{"formula": "LuRh3IrB4", "sg": "P2_1/m, monoclinic", "xc": "DFT (r2SCAN)", "average volume per atom [Å³ per atom]": 11.5}
{"formula": "LiFeCr2O7", "sg": "C2", "xc": "r2SCAN+U", "calculated minimum direct band gap [eV]": 0.61}
{"formula": "KGdSiTe4", "sg": "P2_1, monoclinic", "xc": "r2SCAN+rVV10", "formation enthalpy [eV/atom]": -0.96}
{"formula": "KCu2F4", "sg": "P-1", "xc": "r2SCAN+rVV10", "crystallographic density D_x [g/cc]": 3.83, "energy above the convex hull of competing phases [meV per atom]": 179, "atomisation energy per atom [eV/atom]": 3.77, "DOS(E_F) [per eV per atom]": 0.86}
{"formula": "TiCrNi3Si", "sg": "R3m, rhombohedral", "xc": "DFT (r2SCAN)", "shear modulus [GPa]": 122, "Young's modulus [GPa]": 302}
{"formula": "RbCuH2", "sg": "Fd-3m, cubic", "xc": "DFT (r2SCAN)", "crystallographic density D_x [g/cc]": 4.29, "energy above the convex hull of competing phases [meV per atom]": 58, "atomisation energy per atom [eV/atom]": 2.46}
{"formula": "Rb2AuSn", "sg": "C2/c, monoclinic", "case": "spin-restricted", "xc": "DFT (r2SCAN)", "average volume per atom [Å³ per atom]": 40.1}
{"formula": "Ni6MnO7", "sg": "R-3m, rhombohedral", "xc": "r2SCAN+U", "formation enthalpy [eV/atom]": -1.33}
{"formula": "B3 beryllium telluride", "xc": "DD-RSH-CAM with spin-orbit coupling", "calculated DD-RSH-CAM minimum direct gap minus fundamental gap [eV]": 1.78}
{"formula": "NaMnVO4", "sg": "Cmcm, orthorhombic", "xc": "r2SCAN+U", "crystallographic density D_x [g/cc]": 3.68, "energy above the convex hull of competing phases [meV per atom]": -11}
{"formula": "BaNiH3", "sg": "P6_3/mmc, hexagonal", "xc": "DFT (r2SCAN)", "formation enthalpy [eV/atom]": -0.42}
{"formula": "KWF7", "sg": "R3m, rhombohedral", "xc": "DFT (PBE)", "net magnetization [Bohr magnetons per atom]": 0.00}
{"formula": "CsKFe4O7", "sg": "P312, trigonal", "xc": "hybrid DFT (HSE06)", "net magnetization [Bohr magnetons per atom]": 0.00}
{"formula": "Rb4V2O7", "sg": "C2/m, monoclinic", "xc": "DFT (r2SCAN)", "average volume per atom [Å³ per atom]": 19.9}
{"formula": "SrReN3", "sg": "C2/c, monoclinic", "xc": "DFT (PBE)", "average volume per atom [Å³ per atom]": 17.5}
{"formula": "Ni2CrO5", "sg": "I4_1/amd, tetragonal", "xc": "r2SCAN+U", "largest altermagnetic splitting between spin-up and spin-down bands [eV]": 0.30, "average altermagnetic (AM) splitting of opposite-spin bands [eV]": 0.067, "E(lowest non-altermagnetic order) − E(lowest altermagnetic order) [meV per magnetic atom]": 23.0}
{"formula": "Hf4Ni4Ir3Pt5", "sg": "Cmmm, orthorhombic", "xc": "DFT (r2SCAN)", "crystallographic density D_x [g/cc]": 17.56, "energy above the convex hull of competing phases [meV per atom]": 28, "atomisation energy per atom [eV/atom]": 6.72, "DOS(E_F) [per eV per atom]": 0.46}
{"formula": "Sr3Lu9O15N", "sg": "Pm, monoclinic", "xc": "hybrid DFT (HSE06)", "calculated minimum direct band gap [eV]": 4.06, "crystallographic density D_x [g/cc]": 9.05, "energy above the convex hull of competing phases [meV per atom]": 46}
{"formula": "lead(II) oxide", "sg": "P6_3/m, hexagonal", "xc": "r2SCAN+rVV10", "crystallographic density D_x [g/cc]": 8.71, "energy above the convex hull of competing phases [meV per atom]": 108, "atomisation energy per atom [eV/atom]": 4.14, "expt.": "PbO (litharge, P4/nmm): density 9.14 g/cm³ (printed as specific gravity); PbO (phase not stated): cohesive energy 662 kJ/mol (heats of formation)"}
{"formula": "Ba2InTaO6", "sg": "P4/mmm", "xc": "r2SCAN+rVV10", "formation enthalpy [eV/atom]": -2.98}
{"formula": "YPt5Bi", "sg": "R-3m, rhombohedral", "xc": "DFT (r2SCAN)", "net magnetization [Bohr magnetons per atom]": 0.00}
{"formula": "β-chromium phosphate", "xc": "DFT (r2SCAN)", "formation enthalpy [eV/atom]": -2.42}
{"formula": "NiTiO3", "sg": "C2", "xc": "r2SCAN+U", "crystallographic density D_x [g/cc]": 4.74, "expt.": "NiTiO3 (hexagonal, R-3): density 5 g/cm³ (298 K)"}
{"formula": "PbPoS3", "sg": "Pnma", "xc": "DFT (r2SCAN)", "crystallographic density D_x [g/cc]": 6.37, "energy above the convex hull of competing phases [meV per atom]": 11, "atomisation energy per atom [eV/atom]": 3.03}